Computed values

Rh-Co compound Rh4Co (#87) / EV93 / magnetic moment per atom: 0.5 μ_B/atom
Ca-La-Au-Zn compound CaLaAuZn (#216), Au-site Ag (Ag(Au)), 1 in 8 / mBEEF (remark: doubtful: it includes the strain energy of another functional's geometry) / substitutional energy: 1.2 eV
Ta-Cr compound Ta4Cr3 (#191) / r2SCAN meta-GGA / atomic volume: 15 Å3/atom
Ta5Nb2Co6 (R-3m), (10-11) surface, 4.2 Å film / HSE06 hybrid DFT / calculated E_g: 0.0 eV